Calculated properties

B2GP-PLYP-D3(BJ)//ωB97X-D3(BJ) predicts that the gas-phase dissociative electron attachment e⁻ + Me2S → SMe⁻ + CH3 (parent molecule: dimethyl sulfide) (remark: not checked against measurements) has a thermodynamic threshold (T = 0 K) of 1.26 eV.

r2SCAN-D4//ωB97X-D3(BJ) gives the gas-phase dissociation BMe2Br → BMe2 + Br (remark: not checked against measurements) a BDE at 0 K of 4.47 eV.

optB88-vdW//rev-vdW-DF2 gives *O₃ → *O₂ + *O over Ni(111) (remark: not checked against measurements; a stray imaginary mode, so a lower structure may lie near) a reaction energy for separately adsorbed reactants and products of -2.51 eV.

LC-ωPBE-D3(BJ)/SMD//B3LYP-D4 with no outer waters predicts that the aqueous equilibrium [Ru(H2O)6]³⁺ + C2H3N ⇌ [Ru(C2H3N)(H2O)5]³⁺ + H2O (ligand, in any protonation state: acetonitrile) (remark: the same calculation in ωB97M-V/SMD missed its lab check; the method's mean absolute error on like measurements is 8.8 log units) has a log₁₀ K_bind (25 °C) of 5.8.